Computed values

DFT (r2SCAN) run on cadmium telluride (CdTe) (R3m) finished: bulk modulus B = 40 GPa; vs expt.: CdTe (zincblende, F-43m): bulk modulus = 42 GPa